Computed values

Zn4TeSSe2 (P2221), 2 + 2 superlattice
functional: MS0
remark: doubtful: it includes the strain energy of another functional's geometry
E_form: -0.6 eV atom⁻¹